Computed values

formula, symmetry, experiment, theory, remark, enthalpy of formation [eV per atom]
CGeSi4, Cm, -, hybrid DFT (HSE06), doubtful: it includes the strain energy of another functional's geometry, 0.21
Cd3Zn2SSe4, R3m, -, DFT-PBEsol, -, -0.60
tetragonal titanium palladium antimonide (TiPd2Sb), P4/mmm, -, DFT (LDA), -, -0.53
rhombohedral zirconium indium carbide (Zr2InC), R3m, -, DFT (r2SCAN), -, -0.84
orthorhombic palladium copper sulfide (PdCuS2), Pmna, -, r²SCAN+SOC, -, -0.37
tetragonal intermetallic MoNi2Al, P4/mmm, -, vdW-DF-C09, doubtful: it includes the strain energy of another functional's geometry, -0.33
Heusler InPd2Ti, -, -, DFT (r2SCAN), -, -0.63
orthorhombic barium metaplumbate, -, -, DFT (LDA), -, -2.16
tetragonal intermetallic Mg4Ag3In, P4/mmm, -, DFT (r2SCAN), -, -0.19
Ag2O3, Fdd2, formation enthalpy 33.9 kJ/mol (298 K), DFT-PBEsol, -, -0.04
rhombohedral MgGeS2, R-3m, -, PET-OMat-S (machine-learned potential), -, -0.78
cubic cesium sodium aluminum hydride (Cs2NaAlH6), Fm-3m, -, DFT (r2SCAN), -, -0.33
monoclinic lanthanum iron aluminum carbide (La2Fe2Al2C), C2/m, -, DFT (LDA), doubtful: it includes the strain energy of another functional's geometry, -0.32
cubic intermetallic MnCoNiIn, F-43m, -, SCAN, doubtful: it includes the strain energy of another functional's geometry, -0.20
CaAuSi, P-6m2, -, rev-vdW-DF2, -, -0.69
monoclinic SnZrS2Se2, Cm, -, HSE06+D3(BJ), -, -1.05